Simulation summary

MgPt2Te2 in R-3m, rhombohedral by DFT-r2SCAN => formation energy from the elements -0.45 eV atom⁻¹
WC-type tantalum carbide by DFT-r2SCAN => formation energy from the elements -0.26 eV atom⁻¹; vs experiment: TaC (Fm-3m): formation enthalpy = -142 kJ/mol (298 K)